First-principles data

When a substitutional N atom occupying the O site at the (11-20) wall between 180° domains in R3c LiNbO3 (the Y wall, charge -1, defect at (0.25, 0.625, 0.875) of the non-polar parent's rhombohedral cell, one defect per 82 Å² of wall) is calculated with r2SCAN+rVV10 (remark: not checked against measurements), the activation energy for motion of an equal area of pristine domain wall is 0.212 eV.
We ran HSE06 on interstitial Fe in zinc-blende SiGe [F-43m] (an ordered alloy, charge +1, spin 3/2, about C3v symmetry, nucleus: Si with 4 Ge at 2.40 Å, 4.58 Å from the atom with the most spin, mean of 6 alike) and found that its integrated spin magnetization in the atom's Voronoi volume is 0.004 electrons and its p-projected spin magnetization within the atom's PAW sphere is 0.001 electrons.
We ran HSE06 on r2SCAN geometries on Ta-doped β-Ga2O3 (C2/m, 8.33% of Ga sites substituted, 3.2×10²¹ cm⁻³) (periodic array of neutral dopants, site beside 6 O, at the undoped r2SCAN lattice, no spin-orbit coupling) (remark: not checked against measurements; one dopant per cell can't show mixed charge states; dopant states pin the Fermi level, so the carrier count is an estimate) and found that its number of delocalised electrons contributed per dopant is 0.64.
We ran rev-vdW-DF2 on the reaction MoCl* → Mo* + Cl* on Si-terminated tetragonal MoSi2(112) precovered with 12.1 O per nm² (1.24 nm² cell) (remark: this method missed its lab check on clean surfaces' barriers; the layer has a lower arrangement that the search missed; the saddle has no imaginary mode on a rigid slab; the surface itself rearranges; the layer rearranges into a higher form than its reference, and a lower one may exist; may include a further rebuilding of the surface) and found that its transition-state energy relative to that on the clean surface, both referenced to the gas phase is 1.24 eV.
We ran r2SCAN with semicore states on an O atom (bonded to 2 In and 1 Zn at 1.94 to 2.18 Å) in amorphous 3:1:1 indium-gallium-zinc oxide (defect-free, quenched sample 2) (remark: such values missed their lab check; a learned potential made the glass) and found that its C_Q (e²qQ/h) of ¹⁷O is 4.71 MHz.
When an N atom (bonded to 2 C and Ti; one of 3 alike) of gaseous (cyclopentadienyl)tris(dimethylamido)titanium (TiCp(NMe2)3) (isolated molecule) is calculated with HSE06 ΔSCF on r2SCAN+rVV10 geometries, the N 1s BE (vs. E_vac, one-point calibration to experiment) is 402.82 eV and the ΔBE(N 1s) vs. gas-phase NH3 (reference N bonded to 3 H) is -2.70 eV.
When the gas-phase reaction SiCl3OCH(CH3)2 → SiCl3OCHCH3 + CH3 is calculated with r2SCAN-D4//PBE0-D3(BJ) (remark: not checked against measurements), the heat of reaction, ΔH, at 298 K is 335.7 kJ mol⁻¹.
We ran PBEsol + defect scattering theory on chlorine displaced off-center from the nickel lattice site in NiAl3 [Pnma] (remark: not checked against measurements) and found that its orientationally averaged specific residual resistivity (dilute limit) is 43.4 μΩ cm per at.%.
When Zr in place of one Al atom 2.3 Å below the Al-terminated θ-CuAl2(001) surface is calculated with RPBE on rescaled rev-vdW-DF2 geometries (remark: the same calculation in rev-vdW-DF2 missed its lab check on pure metals), the Zr_Al defect formation energy with chemical potentials from solid Zr and solid Al is -0.27 eV and the energy of segregation from the corresponding site 4.7 Å deep to this site (negative if favorable) is 0.25 eV.
When NH3* dissociation to NH2* + H* over Si-terminated HfSi(210) (lattice constants b < c < a) is calculated with harmonic transition-state theory on rev-vdW-DF2 (remark: this method missed its lab check on barriers), the log10 of the rate constant of the forward reaction in s⁻¹ at 200 °C is 1.7, the log10 of the rate constant of the forward reaction in s⁻¹ at 300 °C is 3.5, the log10 of the rate constant of the forward reaction in s⁻¹ at 400 °C is 4.8, the log10 of the reverse reaction rate per site in s⁻¹ at unit coverages and 300 °C is 5.5 and the log₁₀ of the surface reaction probability per collision from the gas phase at 300 °C is -0.9.
When the gas-phase dissociation YH(OEt)2⁺ → Y(OEt)2 + H⁺ is calculated with ωB97M-V//ωB97X-D3(BJ) (remark: not checked against measurements), the dissociation energy D_0 is 8.19 eV.
When the etch step (*NH)SiF3 + H2O(g) → *NH2 + SiF3(OH)(g) (H2O breaking the last Si-N back bond) on (101) surface of α-cristobalite SiO2 with a single-silanol density of 4.9 nm⁻² (1.63 nm² cell) is calculated with rev-vdW-DF2//r2SCAN+rVV10 (remark: r2SCAN+rVV10 missed its lab check on barriers), the activation energy from the adsorbed state is 1.27 eV, the transition state energy ETS referenced to the free reactants is 0.53 eV and the activation energy of the reverse reaction starting from the adsorbed products is 1.62 eV.
When an O vacancy near the interface of SiO2 on Si0.5Ge0.5(001) strained to Si (0.7 Å into the amorphous SiO2 from interface 2, at a site bonded to 2 Si) is calculated with HSE06 (remark: one site in one model; one charge is only metastable; this method missed its lab check), the defect transition level (+2/+1) above EV of Si0.5Ge0.5 is -0.44 eV, the E_CBM(Si0.5Ge0.5) − ε(+2/+1) is 1.18 eV, the (+2/+1) charge transition level above the VBM of amorphous SiO2 is 4.18 eV, the energy from the +2/+1 transition level up to the amorphous SiO2 CBM is 3.29 eV, the defect transition level (+2/0) above EV of Si0.5Ge0.5 is -1.23 eV and the E_CBM(Si0.5Ge0.5) − ε(+2/0) is 1.97 eV.
When the electron-induced dipolar dissociation of gaseous TaO(OH) into O⁻ and Ta(OH)⁺ is calculated with ωB97M-V//ωB97X-D3(BJ) (remark: not checked against measurements; spin-contaminated; a ground state's spin is unsure), the 0 K thermochemical threshold energy is 13.47 eV.
When YCuP2 [P4/nmm] (r2SCAN structure) is calculated with PBEsol, the mean Fermi velocity vF is 10.0 ×10⁵ m/s.
When Hf-site Ti (TiHf) in HfZrO4 (hafnium zirconate) [Pc] (polar orthorhombic phase, Hf and Zr in alternate (001) planes, charge +2, spin 1, about C1 symmetry, nucleus: O with 1 Ti at 1.94 Å, 2 Zr at 2.16 to 2.36 Å and 1 Hf at 2.31 Å, 2.66 Å from the atom with the most spin) is calculated with r2SCAN on HSE06 geometries (remark: a lower, rearranged state exists; in a test radical the isotropic part was over 25% off the all-electron value), the ¹⁷O isotropic hyperfine coupling constant is -3.15 MHz and the anisotropic ¹⁷O hyperfine coupling constant b (A∥ = a + 2b) is -3.18 MHz.
When the aqueous conversion of [La(C2O4)(H2O)7]⁺ (capped square antiprismatic, singlet, ligand bound by 2 carboxyl O) to [La(C2O4)(H2O)6]⁺ (dodecahedral, singlet, ligand bound by 2 carboxyl O) (balanced by liquid water; ligand, in any protonation state: oxalate) is calculated with r2SCAN-D4/SMD//B3LYP-D4 with no outer waters (remark: not checked against measurements), the standard Gibbs energy change (ΔG°, 25 °C) is 2.1 kJ mol⁻¹.
We ran ωB97M-V/SMD//B3LYP-D4 on the intermediate for Si-O bond breaking in SiO2 wet etching by aqueous F⁻ (cluster model Si(OH)3-OSiH3) (4 further explicit waters, etchant at 1 mol/L, associative path; at this point: adduct) and found that its Wiberg bond index of the Si–O bond to the leaving group is 0.53, its IAO partial charge of the central Si is 1.90 e, its partial charge on the leaving oxygen from intrinsic atomic orbital analysis is -1.03 e and its Wiberg index of the Si–F bond just formed is 0.47.
We ran r2SCAN+rVV10 on the reaction Si-C + HF → Si-F + H-C of one molecule with one Si-C bond in amorphous SiCN:H dielectric whose H atomic fraction is 21% (represented by Si46N32C26H28) (at one 1.91 Å bond picked for a low product, with the attacked Si bonded to 2 N and 2 C, and the leaving C to 1 H and 3 Si at angles of 84°, 114° and 122° to the bond, at the transition state) (remark: the glass is a bond-switching model) and found that its imaginary-mode wavenumber with the rest of the host held rigid is 483 1/cm, its Si(attacked)–C(leaving) distance is 2.13 Å, its distance between the attacked Si and the F of the molecule is 2.20 Å, its distance between the F of the molecule and the transferred H is 1.14 Å and its interatomic distance between the departing C and the migrating H is 1.36 Å.
We ran optB88-vdW//rev-vdW-DF2 on the reaction Mo(C6H6)2* + O* → Mo(cyclo[CCHCHCHCHCH])(C6H6)* + OH* on Mo(110) (remark: this method puts whole depositions too far uphill) and found that its reaction energy relative to isolated adsorbed species, without coadsorbate interactions is -2.32 eV.
We ran ωB97M-V//ωB97X-D3(BJ) on the gas-phase dissociative electron attachment e⁻ + Al(MeCp)Me2 → AlMe2⁻ + MeCp (remark: not checked against measurements) and found that its 0 K thermochemical threshold energy is 2.54 eV.
When the aqueous cleavage of the Si-H bond of Si(AsH2)(SiH3)(OH)-H (a cluster model of silicon with arsenic) by HF2⁻ (3 further explicit waters, etchant at 1 mol/L, associative path) is calculated with ωB97M-V/SMD//B3LYP-D4 (remark: this method missed its lab check), the electronic complexation energy (reactant complex minus separated reactants) is -42.5 kJ mol⁻¹, the Eel(TS1, Si-F formation) − Eel(separated reactants) is -17.2 kJ mol⁻¹, the ΔEel(separated reactants → intermediate adduct) is -34.3 kJ mol⁻¹, the Eel(TS2, Si–H breaking and H transfer) − Eel(separated reactants) is -0.9 kJ mol⁻¹ and the electronic energy of the product complex relative to the isolated reactants is -103.1 kJ mol⁻¹.
When the removal of one surface atom as SiH2(g) on Si(110) bearing one H per top Si atom, following adsorption of 3.2 H per nm² (1.25 nm² cell) is calculated with r2SCAN+rVV10 (remark: not checked against measurements; a rebuilt layer, which a real surface needn't reach; an upper bound), the lowest-energy removal cost among the sites examined, any ligands taken off the surface is 3.00 eV.
We ran LAK on r2SCAN geometries on 4H-SiC (P63mc) with P on 6.25% of the Si sites (3.0×10²¹ cm⁻³) (periodic array of neutral dopants, site beside 4 C (quasi-cubic), at the undoped r2SCAN lattice, site symmetry 3m, no spin-orbit coupling) (remark: not checked against measurements; another form is close in energy, and other methods may prefer it) and found that its EF relative to the CB edge (undoped host, rigid bands, equal number of added electrons) is 0.533 eV and its Fermi-level density of states N(EF) for the same number of electrons in rigid host bands is 1.1e+22 per eV per cm³.